Calculated properties

Within HSE06-D3//r²SCAN+rVV10, RuCp2 adsorbed on bare amorphous InGaZnO4 (molecularly adsorbed at 0.86 per nm²) (remark: not checked against measurements; one small patch, and a learned potential made the glass; a bond of the surface opens) is found to have an adsorption energy (negative if bound) of -1.77 eV.